{"formula": "rhombohedral LaAlO3", "sg": "R-3c", "case": "Ca on La's site, in its lowest form at each charge", "xc": "DD-r2SCAN", "remark": "rough, as the host's stress is far from linear; not checked against measurements", "relaxation volume (charge -1, Fermi level at the valence band top) [Å³]": -2.0, "relaxation volume (charge -1, Fermi level at the conduction band bottom) [Å³]": -0.7, "slope of the formation energy with tensile biaxial strain in the (001) plane (charge -1, Fermi level at the valence band top) [meV/%]": 46, "slope of the formation energy with tensile strain under uniaxial stress along [100] (charge -1, Fermi level at the valence band top) [meV/%]": 11}
{"formula": "zinc blende InP", "case": "As replacing In, charge state +1, 1 unpaired electron, free-carrier scattering neglected, defect concentration 1 × 10²⁰ cm⁻³", "xc": "HSE06 (partly with r2SCAN force constants) + T-matrix and Boltzmann transport", "remark": "the same calculation in r2SCAN missed its lab check on dopants that give free carriers; leaves out scattering by the defect's spin or reorientation; from a small supercell, whose images affect the defect strongly", "lattice thermal conductivity at 300 K (with only the defect's mass change) [W/(m K)]": 53.8}
{"formula": "CNb", "sg": "Fm-3m", "case": "vacancy-assisted Pd migration, replacing carbon, with a carbon-site vacancy as its partner", "xc": "RPBE on r2SCAN geometries", "remark": "not checked against measurements; the ideal crystal is unstable in this method; activation energies built on it missed their lab check", "migration barrier (in all three dimensions) [eV]": 2.82, "top of the highest hop in which the guest moves (above the lowest guest-vacancy pair) [eV]": 2.35}
{"formula": "slab of Pca2_1 ZrO2(001) in contact on both sides with the Co face of short-circuited CoSi2(001) electrodes", "case": "single-domain film of 8 cation layers, abrupt interfaces, fluorite CoSi2 coherently strained to the film, cubic fluorite as the polarization reference", "xc": "LDA on r2SCAN+rVV10 geometries", "remark": "the same calculation in HSE06 missed its lab check", "electron barrier (interface that the polarization points away from) [eV]": 1.08, "electron barrier (interface that the polarization points toward) [eV]": 2.49, "hole barrier (interface that the polarization points toward) [eV]": 1.33}
{"formula": "monoclinic HfO2", "sg": "P21/c", "case": "Sc on Hf's site next to Zr on Hf's site, charge -1, atom: O with 1 Zr at 2.02 Å, 1 Sc at 2.07 Å and 1 Hf at 2.10 Å, 2.0 Å from the defect", "xc": "HSE06 ΔSCF on r2SCAN geometries", "remark": "such values missed their lab check", "core-level O 1s binding-energy shift (relative to the same site in the perfect crystal) [eV]": -0.57, "core-level O 1s binding-energy shift (relative to the mean over O's sites in the perfect crystal) [eV]": -0.83}
{"formula": "DD process e⁻ + ScCl3(NC5H5) → ScCl3⁻ + NC5H5⁺ + e⁻ in the gas phase", "case": "py: pyridine", "xc": "ωB97M-V//ωB97X-D3(BJ)", "remark": "not checked against measurements", "thermochemical threshold energy at 0 K [eV]": 8.91}
{"formula": "the reaction CH2C(C)C(C)CH2* → 2 CH2CC* on Al/Ru-terminated RuAl(110)", "xc": "RPBE//rev-vdW-DF2", "activation barrier from the adsorbed reactant [eV]": 0.95}
{"formula": "an extra Ga atom in amorphous SiO2 with one OH group to six Si", "case": "mean over cells' lowest sites", "xc": "DD-PBE0 on r2SCAN geometries", "remark": "not checked against measurements; the glass is a bond-switching model", "transition level above valence band (+3/+1) [eV]": 3.42, "transition level above valence band (+1/0) [eV]": 7.31}
{"formula": "splitting of surface-bound CH3CH2OH into surface-bound CH2CH2OH and one hydrogen adatom on ruthenium (0001) precovered with methylcyclopentadienyl at an areal density of 1.9 nm⁻²", "case": "cell cross-section 1.59 nm^2", "xc": "harmonic transition-state theory on optB88-vdW//rev-vdW-DF2", "remark": "the same calculation in rev-vdW-DF2 missed its lab check on clean surfaces' barriers; any barrier to entering the layer is left out", "log10 of the reaction probability per collision from the gas (300 °C, if the layer doesn't block it)": -5.6}
{"formula": "Si2Ta", "sg": "P6_222", "case": "freestanding 0.78-nm-thick (10-10)-oriented thin film, 11 atomic planes, both surfaces truncated at the Si plane 0.66 Å above the next Si plane, current in the [1-210] direction at 300 K, site-projected within atomic spheres", "xc": "r²SCAN", "share of the ballistic conductance (layer 7 from the top, Si) [%]": 2.2, "share of the ballistic conductance (layer 8 from the top, Si) [%]": 2.8, "share of the ballistic conductance (layer 9 from the top, Ta) [%]": 24.9, "share of the ballistic conductance (layer 10 from the top, Si) [%]": 2.7, "share of the ballistic conductance (layer 11 from the top, Si) [%]": 10.3}
{"formula": "ZrSi2", "sg": "Cmcm", "case": "dissolved In, rich limits set by the pure elements or spontaneous vacancies, ignoring other compounds", "xc": "RPBE on r2SCAN geometries", "remark": "not checked against measurements", "equilibrium activation energy of diffusion as an interstitial, from its most stable site (Zr-rich) [eV]": 5.55, "equilibrium activation energy of diffusion as an interstitial, from its most stable site (Si-rich) [eV]": 4.72}
{"formula": "the reaction MoOBr3* → MoBr3* + O* on Si-terminated Mo5Si3(110)", "xc": "harmonic transition-state theory on optB88-vdW//rev-vdW-DF2", "remark": "the same calculation in rev-vdW-DF2 missed its lab check on barriers", "log10 of the forward rate constant in s⁻¹ (200 °C)": 10.3, "log10 of the forward rate constant in s⁻¹ (300 °C)": 10.7, "log10 of the forward rate constant in s⁻¹ (400 °C)": 11.1, "log10 of the backward rate constant in s⁻¹ (300 °C, per site at unit coverages)": -0.4}
{"formula": "amorphous In-Zn oxide (In:Zn = 5:1)", "case": "In atom (bonded to 5 O; 2.47 Å from the defect) at interstitial H (charge +1; as a hydroxyl; nearest metals In at 2.5 Å, In at 2.6 Å, In at 2.7 Å, In at 2.8 Å and In at 3.2 Å)", "xc": "LAK on r2SCAN geometries", "remark": "such values missed their lab check, which had only other elements; a learned potential made the glass", "quadrupole coupling C_Q of ¹¹⁵In [MHz]": 292}
{"formula": "alpha-Ge", "case": "Al-O pair (Al_Ge–O_i), at the measured lattice, charge -1, Cs symmetry, local vibrational mode: the 2nd highest of 4", "xc": "r²SCAN", "share of the mode's kinetic energy (on the defect's Al)": 0.43, "share of the mode's kinetic energy (on the defect's O)": 0.37, "share of the mode's kinetic energy (on a Ge 1.75 Å from the defect's O)": 0.19, "angle of the motion from a ⟨100⟩ direction (for the defect's Al) [degrees]": 25}
{"formula": "diamond cubic Si", "sg": "Fd-3m", "case": "I on Si's site, charge +2, 1 unpaired electron, no free-carrier scattering, 1e20 defects/cm³", "xc": "PBEsol (partly with r2SCAN force constants) + T-matrix and Boltzmann transport", "remark": "the same calculation in r2SCAN missed its lab check on dopants that give free carriers; leaves out scattering by the defect's spin or reorientation; from a small supercell, whose images affect the defect strongly", "reduction of the lattice thermal conductivity at 300 K [%]": 64, "added thermal resistivity at 300 K [m K/kW]": 14}
{"formula": "reaction Ni(tmeda)Cl* → NiCl* + tmeda* on Al-terminated Ni2Al3(10-11)", "case": "tmeda: tetramethylethylenediamine", "xc": "optB88-vdW//rev-vdW-DF2", "remark": "this method puts whole depositions too far uphill", "reaction energy (each species adsorbed separately) [eV]": 0.21}
{"formula": "β-Si3N4 (0001) facet functionalized with NH2 at 6.0/nm² and NH at 6.0/nm²", "case": "N atom (in a molecule with no bond to the surface; bonded to 2 C and Zr; accepting an H bond from N; one of 3 alike) of intact adsorbed ZrCp(NMe2)3, θ = 0.67 nm⁻²", "xc": "PBEsol ΔSCF on r2SCAN+rVV10 geometries", "remark": "its lab check passed, but had no case like this", "core-level N 1s binding energy (from the vacuum level of the adsorbate-free surface, calibrated to one measured line) [eV]": 402.40, "core-level N 1s binding-energy shift (relative to the substrate's own line) [eV]": 1.85}
{"formula": "HfSiO4", "sg": "I41/amd", "case": "F on O's site next to N on O's site, charge +1, spin 1/2, about Cs symmetry, nucleus: Hf with 6 O at 2.03 to 2.23 Å, 1 N at 2.28 Å and 1 F at 2.31 Å, 2.28 Å from the atom with the most spin", "xc": "HSE06", "remark": "the isotropic part lacks core polarization", "isotropic ¹⁷⁷Hf hyperfine coupling a [MHz]": -16.5, "axial ¹⁷⁷Hf hyperfine coupling b (A∥ = a + 2b) [MHz]": -0.72}
{"formula": "a shorted capacitor of tetragonal (P4mm) BaTiO3 (001) between Pt(001) electrodes", "case": "17 cation planes thick, ending in TiO2, fcc Pt strained to fit the film, abrupt single-domain model, with Hf in place of all the outermost cations at its top interface, polarized toward the top interface", "xc": "RPBE on r2SCAN+rVV10 geometries", "remark": "not checked against measurements; a band edge may be pinned at the Fermi level", "out-of-plane electric field in the film (negative if it opposes the polarization) [MV/cm]": 0.5}
{"formula": "M-phase (P21/c) ZrO2 (101) film with 8 layers of metal ions and vacuum on both sides", "case": "3 H2O(ads) per side per cell, cell area 42 Å²", "xc": "r2SCAN+rVV10", "remark": "not checked against measurements", "mean bond length of H2O bound to 1 cation (at the surface) [Å]": 2.38, "mean Bader charge of H2O bound to 1 cation (at the surface) [e]": 0.02}
{"formula": "SiO2 on the polar faces of 4H-SiC (model 2)", "case": "C atom (bonded to 1 C at 1.68 Å and 4 Si at 1.79 to 1.92 Å; 2.0 Å from the defect's centre; 1.5 Å into the 4H-SiC from the interface at the Si face (0001) of 4H-SiC) at a C dangling bond (backed by three Si, a C adatom over a second-layer C) with added H (charge +2; 0.5 Å into the amorphous SiO2 from the interface at the Si face (0001) of 4H-SiC) in a stack", "xc": "HSE06 ΔSCF", "remark": "atoms' shifts narrowly missed their lab check; one small model of the interface; the defect has rebonded away from its first site", "core-level C 1s binding-energy shift (relative to the same atom without the defect) [eV]": 3.45}
{"formula": "O3Y2", "sg": "Ia-3", "case": "bixbyite structure, uniaxial tension along [100], other stresses relaxed", "xc": "r²SCAN", "Young's modulus (at small strain) [GPa]": 148}
{"formula": "the reaction CH2CCHC(CH2)O* → CH2C(O)CHCCH* + H* on Al-terminated NiAl(100)", "xc": "r2SCAN+rVV10//rev-vdW-DF2", "remark": "not checked against measurements", "reaction energy (each species adsorbed separately) [eV]": -0.31}
{"formula": "rupture of the Si-O bond between SiF3 and OAl(OH)3 in the monoanionic Al silicate cluster by the HF2⁻ anion in water", "case": "3 additional explicit H₂O, etchant at 1 mol L⁻¹, associative reaction path", "xc": "ωB97M-V/SMD//B3LYP-D4", "remark": "this method missed its lab check; continuum solvation is poor at so high a charge; includes the metal's uptake of water; the metal may hold too few waters; forms with a further bridge, which can be much lower, were left out", "electronic energy of the reactant complex relative to the separated reactants [kJ/mol]": -52.5, "electronic energy of the first transition state relative to the separated reactants (Si-F forms) [kJ/mol]": -45.6, "electronic energy of the first intermediate relative to the separated reactants (adduct) [kJ/mol]": -79.1, "electronic energy of the second transition state relative to the separated reactants (Si-O forms and H transfer) [kJ/mol]": -52.6, "electronic energy of the second intermediate relative to the separated reactants (adduct) [kJ/mol]": -97.0, "electronic energy of the third transition state relative to the separated reactants (H transfer) [kJ/mol]": -68.4}